DFT results

indium-doped wurtzite GaN (16.7% of cation sites), (0001) growth plane, +1% biaxial strain, one quasi-random Ga<sub>40</sub>In<sub>8</sub>N<sub>48</sub> simulation cell, free of domain walls by DFT-LDA (remark: not checked against measurements) => elastic tensor component C<sub>11</sub> 319 GPa, elastic tensor component C<sub>12</sub> 119 GPa, elastic tensor component C<sub>13</sub> 97 GPa, elastic tensor component C<sub>33</sub> 348 GPa, elastic tensor component C<sub>44</sub> 87 GPa
H_i in low-density a-InGaZnO<sub>4</sub> (ρ = 5.53 g/cm³), S6 (168-atom structural model) by DD-PBE0 + transition-state theory with r2SCAN prefactors (remark: a learned potential made the glass; the activation energy is too high, to judge by measurements) => lg(D / cm² s⁻¹) at 100 °C, Fermi level at E<sub>C</sub>, with trapping at charge -1 -21.6, lg(D / cm² s⁻¹) at 200 °C, Fermi level at E<sub>C</sub>, with trapping at charge -1 -17.3, lg(D / cm² s⁻¹) at 300 °C, Fermi level at E<sub>C</sub>, with trapping at charge -1 -14.6, lg(D / cm² s⁻¹) at 400 °C, Fermi level at E<sub>C</sub>, with trapping at charge -1 -12.7
wurtzite AlN with Zn on 16.7% of the cation sites and Zr on 16.7% of the cation sites, (0001) film at +2% biaxial strain, one quasi-random Al32Zn8Zr8N48 cell by DFT (r2SCAN) (remark: not checked against measurements) => ε<sub>⊥</sub>^S (static, E ⊥ c) 10.48, static relative permittivity ε<sub>r</sub> along c at constant strain 15.05
NiSi [Pnma], free-standing 1.67 nm thick (001) film, 24 atomic layers, both faces Si-terminated and cut 0.59 Å above the next Ni layer by DFT (r2SCAN) => relaxed interlayer distance between layers 1 and 2 from the top 0.464 Å, relaxed interlayer distance between layers 2 and 3 from the top 0.630 Å, relaxed interlayer distance between layers 3 and 4 from the top 0.497 Å
gas-phase dissociative electron attachment e⁻ + TeCl(OMe) → Te(OMe)⁻ + Cl by ωB97M-V//ωB97X-D3(BJ) (remark: not checked against measurements) => 0 K thermochemical threshold energy 0.86 eV
free pair of neutral beryllium and tin atoms, lowest-energy electronic solution found, interaction potential in units of the bare nucleus–nucleus Coulomb energy by scalar-relativistic r2SCAN (remark: not checked against measurements) => Coulomb screening factor for atoms 1.5 Å apart 0.00313, Coulomb screening factor for atoms 1.6 Å apart 0.00197, Coulomb screening factor for atoms 1.8 Å apart 0.000317, Coulomb screening factor for atoms 2 Å apart -0.000628, Coulomb screening factor for atoms 2.2 Å apart -0.00109
CaAuIn [Pnma, no. 62], r2SCAN cell and atomic positions, with c > a > b by DFT (PBEsol) => resistivity–mean free path product for transport along a, constant-λ approximation 26.8 ×10⁻¹⁶ Ω m², resistivity–mean free path product for transport along b, constant-λ approximation 16.9 ×10⁻¹⁶ Ω m², (ρ₀λ)_c, constant mean free path 18.9 ×10⁻¹⁶ Ω m², ρλ product (constant mean free path, from the direction-averaged conductivity) 20.1 ×10⁻¹⁶ Ω m²
Si [Fd-3m, no. 227], O interstitial at the 90° Shockley partial dislocation, Burgers vector 1/6⟨112⟩, line along ⟨110⟩, glide plane (111), core structure: glide set, with the single-period reconstruction, one defect per 15.4 Å of line by HSE06 on r2SCAN geometries (remark: the same calculation in r2SCAN missed its lab check; may be wrong, to judge by measurements) => binding energy to the dislocation in charge state 0 (positive = attractive) 0.93 eV
surface reaction Al(N(CH3)2)Cl2(ads) → AlCl2(ads) + N(CH3)2(ads) on the Al termination of RuAl(100) by optB88-vdW//rev-vdW-DF2 (remark: the same calculation in rev-vdW-DF2 missed its lab check) => activation energy (E<sub>a</sub>) relative to the adsorbed reactant state 1.28 eV, E<sub>TS</sub> − E(gas-phase reactant) -1.68 eV
3-atom Cu cluster on β-Si3N4(0001) with 6.0 Si-H and 6.0 NH per nm², lowest-energy 2D structure, lying flat by r2SCAN+rVV10 (remark: the flat form may be barely stable, or a saddle) => shortest Cu-Cu bond length in the cluster 2.28 Å, minimum distance to surface H atoms 1.64 Å, net Bader charge of the cluster 0.07 e, total Hirshfeld spin moment of the cluster 0.7 μB, cluster/support interaction energy with the isolated cluster kept at its adsorbed geometry (positive for attraction) 1.63 eV
the reaction CNH2* → CNH* + H* on Al/Rh-terminated RhAl(110) by rev-vdW-DF2 (remark: a much lower path may exist) => nitrogen-hydrogen distance in the activated complex (bond being broken) 1.25 Å, magnitude of the imaginary vibrational wavenumber at the saddle point, slab kept rigid 1044 cm⁻¹, transition-state net Bader charge of the adsorbate -0.22 e, zero-point energy contribution to the forward activation barrier -0.20 eV
near-surface C out-diffusion in Rh(100), C areal density 1.7 nm⁻², from the energetically preferred site 2.15–4.3 Å below the surface to that in the top 2.15 Å by BEEF-vdW + harmonic transition-state theory on rescaled rev-vdW-DF2 geometries and vibrations => log₁₀(k/s⁻¹) at 200 °C -3.7, log₁₀(k/s⁻¹) at 300 °C -0.8, log₁₀(k/s⁻¹) at 400 °C 1.3
the gas-phase reaction NH2CH2CH2NH2 → CH2CH2NH2 + NH2 by rev-vdW-DF2//PBE0-D3(BJ) (remark: not checked against measurements) => Δ<sub>r</sub>H(298 K) 357.7 kJ mol⁻¹
gas-phase reaction Hf(CF3)(NMe2)3 → Hf(CF3)(NMe2)2 + NMe2 by a collision-limit estimate on ωB97M-V//PBE0-D3(BJ) (remark: not checked against measurements; a species has a lower, rearranged form) => log10(k∞,max/s⁻¹) at 200 °C -25.5, log10(k∞,max/s⁻¹) at 300 °C -17.5, log10(k∞,max/s⁻¹) at 400 °C -11.9
molecular O<sub>2</sub> interstitial defect in amorphous GaZnO (Ga/Zn = 1/1), site next to a void, relaxing at q = 0 to triplet O<sub>2</sub> with no O–metal bonds, Fermi level at the CBM, referenced to gas-phase O<sub>2</sub> by HSE06 (relaxed in HSE06) (remark: a learned potential made the glass; not checked against measurements, and a related check on crystals missed; without dispersion; one site in one model) => formation energy in charge state 0 1.15 eV, formation energy in charge state -1 0.28 eV, formation energy in charge state -2 -0.43 eV
polar orthorhombic (Pca21) Hf0.75Zr0.25O2 with La on 12.5% of the cation sites and compensating vacancies on 3.12% of the O sites, stress-free, one quasi-random Hf21Zr7La4O62 cell by DFT (r2SCAN) (remark: not checked against measurements) => average high-frequency dielectric constant ε<sub>∞</sub> 4.71
dissociative attachment of a free electron to SF<sub>5</sub>Br (gas phase, products SF<sub>4</sub>Br⁻ and F) by ωB97M-V//ωB97X-D3(BJ) (remark: not checked against measurements) => 0 K thermochemical threshold energy -0.60 eV
fluorine loss from adsorbed SiHF<sub>2</sub> (SiHF<sub>2</sub>* → SiHF* + F*) on the Mo/Si-terminated (110) slab of tetragonal MoSi<sub>2</sub> by harmonic transition-state theory on r2SCAN+rVV10//rev-vdW-DF2 (remark: the same calculation in rev-vdW-DF2 missed its lab check on barriers) => log10 of the forward rate constant in s⁻¹ at 200 °C 4.0, log10 of the forward rate constant in s⁻¹ at 300 °C 5.6, log10 of the forward rate constant in s⁻¹ at 400 °C 6.7, log10(k<sub>rev</sub>/s⁻¹) at 300 °C, per site at unit coverages 8.3
wurtzite Al<sub>0.75</sub>Sc<sub>0.25</sub>N:O with 6.25% anion-site substitution and 2.08% of cation sites vacant for charge compensation, (0001) growth plane, -2% biaxial strain, one quasi-random Al<sub>35</sub>Sc<sub>12</sub>N<sub>45</sub>O<sub>3</sub> simulation cell, free of domain walls by DFT (PBEsol) (remark: the same calculation in r2SCAN+rVV10 missed its lab check) => clamped-film piezoelectric coefficient d<sub>33</sub>,f along the film normal 5.92 pm/V
α-cristobalite SiO<sub>2</sub>(101) slab with single (Q3) silanols at a coverage of 4.9 nm⁻², O atom (in F4HOW; bonded to H and W; donating an H bond to O) of the adsorbed product of the step O-WF5* + H2O → O-WF4(OH)* + HF (earlier: WF6 binds at O-H and loses F as HF), adsorption density 0.61 nm⁻² by HSE06 ΔSCF on r2SCAN+rVV10 geometries (remark: not checked against measurements; the product may have lower forms) => oxygen 1s core-electron binding energy shift (ΔCEBE) from O bonded to 2 H in gaseous H<sub>2</sub>O -1.47 eV
EtSH adsorbed on hydroxylated monoclinic ZrO2(-111), with 4.5 bridging OH per nm², coverage 0.75 per nm², intact by r2SCAN+rVV10 (remark: not checked against measurements; at best metastable, as a reacted form is lower in r2SCAN+rVV10) => adsorption energy (negative if bound) -0.92 eV
amorphous InGaZnO_x (In/Ga/Zn molar ratio 1/1/4), O atom (neighbours Ga at 1.82 Å (which has 4 O), Zn at 1.96 Å (3 O), In at 2.15 Å (5 O); 2.82 Å from the defect) at interstitial H (charge 0; as H on metal; nearest metals Zn at 1.7 Å, Zn at 1.7 Å, Zn at 3.3 Å, Ga at 3.4 Å and In at 3.5 Å) by LAK on r2SCAN geometries (remark: a learned potential made the glass; the structure isn't a minimum in HSE06; this form is never the stable one in HSE06) => isotropic hyperfine interaction constant of the ¹⁷O nucleus -10.1 MHz, ¹⁷O hyperfine coupling A<sub>xx</sub> (smallest-magnitude principal value) -0.5 MHz, ¹⁷O hyperfine tensor eigenvalue of second-largest magnitude -0.7 MHz, largest-magnitude principal value of the ¹⁷O hyperfine tensor -29.2 MHz
free pair of neutral zirconium and gold atoms, collision: head-on, energy: CM frame, electronic state: lowest found by scalar-relativistic PBE0 (remark: not checked against measurements) => classical turning point at 1000 eV 0.726 Å, classical turning point at 3000 eV 0.530 Å
MeCHO adsorbed on bare θ-TaN(0001), ending in Ta, undissociated, 1.12 molecules/nm² by vdW-DF2 (remark: the same calculation in r2SCAN+rVV10 missed its lab check; the surface is metastable, as it has a lower form) => adsorption energy (negative if bound) -2.28 eV
gaseous WO2Me⁺, singlet, cation of: methyldioxotungsten by ωB97X-D3(BJ) => net atomic charge of tungsten in the Hirshfeld scheme 1.24 e, Hirshfeld charge q(O) per atom -0.18 e, methyl ligand Hirshfeld charge q(Me) 0.13 e
the reaction CH2CHCHCH* → CHCHCHCH* + H* on Mo(110) by optB88-vdW//rev-vdW-DF2 (remark: not checked against measurements) => reaction energy with each species adsorbed separately -0.59 eV
reaction Ru(PhEt)(chd)(g) + 10 H2(g) → Ru(s) + C6H6(g) + 8 CH4(g), PhEt: ethylbenzene, chd: 1,3-cyclohexadiene by rev-vdW-DF2 (remark: this method missed its lab check, putting depositions too far uphill) => ΔE<sub>el</sub> for the reaction -8.49 eV, Gibbs free energy of reaction at 200 °C and 1 bar partial pressure of each gas -6.62 eV, Gibbs free energy of reaction at 300 °C and 1 bar partial pressure of each gas -6.52 eV, Gibbs free energy of reaction at 400 °C and 1 bar partial pressure of each gas -6.38 eV
SiCl<sub>3</sub>F_ads → SiCl<sub>3</sub>_ads + F_ads on silicon-terminated TaSi<sub>2</sub>(10-12) by harmonic transition-state theory on optB88-vdW//rev-vdW-DF2 (remark: the same calculation in rev-vdW-DF2 missed its lab check on barriers; the saddle is mainly another motion than the bond's breaking) => log10 of the forward rate constant in s⁻¹ at 200 °C 5.0, log10 of the forward rate constant in s⁻¹ at 300 °C 6.2, log10 of the forward rate constant in s⁻¹ at 400 °C 7.1, log10(k<sub>rev</sub>/s⁻¹) at 300 °C, per site at unit coverages 2.6, log₁₀ of the surface reaction probability per collision from the gas phase at 300 °C -5.8
interstitial Al in Si-rich a-SiN:H (13 at.% H), E<sub>F</sub> = E<sub>CBM</sub> − E<sub>g</sub>/2 by PBEsol on r2SCAN geometries (remark: not checked against measurements; the glass is a bond-switching model) => ground-state charge state 1 e
Pca2₁ Hf<sub>0.5</sub>Zr<sub>0.5</sub>O<sub>2</sub> with Gd on 12.5% and Ta on 12.5% of the cation sites, fully relaxed, one Hf<sub>12</sub>Zr<sub>12</sub>Gd<sub>4</sub>Ta<sub>4</sub>O<sub>64</sub> SQS, lowest unconstrained polarization switching pathway found for 32 f.u. by r2SCAN+rVV10 (remark: the saddle is unconfirmed; 4f levels left out) => volume per cation site at the transition state 34.47 Å3, calculated energy gap (at the transition state) 4.3 eV
single cadmium atom on free-standing graphene with a V6 hexavacancy (one ring) by RPBE on r2SCAN+rVV10 geometries (remark: the same calculation in r2SCAN+rVV10 missed its lab check) => binding energy at the most stable site, relative to the free atom (positive = bound) 2.85 eV, ΔE<sub>min</sub> (ref. adatom on pristine sheet) -2.96 eV
a-HfO<sub>2</sub> with a surface OH coverage of 6.7 per nm², reaction O-H* + Ru(tmm)(CO)3 → O-Ru(CO)3(tmm·H)* (Ru(tmm)(CO)3 = tricarbonyl(trimethylenemethane)ruthenium) at a full inhibitor layer of trimethoxy(propyl)silane (bound by Si(nPr)(OMe)3 + H* → SiC5H13O2* + CH4O; 2.5 per nm²), surface cell area 1.19 nm², p = 10 Pa by transition-state theory on HSE06-D3(BJ)//r2SCAN+rVV10 (remark: not checked against measurements; from a constrained structure, not a true saddle; one patch of a glass that a learned potential made; the final products' energy is unknown; with estimated vibrations) => log10 of the site-normalised net rate (s⁻¹) at 150 °C, parallel reactions not considered -44.9, log10 of the site-normalised net rate (s⁻¹) at 250 °C, parallel reactions not considered -36.6, log10 of the site-normalised net rate (s⁻¹) at 350 °C, parallel reactions not considered -31.0